Simulation summary

pair of neutral Be and Zn atoms in vacuum, sign convention: + for a positive Zn end, state: lowest found
functional: scalar-relativistic r²SCAN
dipole moment (2.4 Å apart): 0.41 D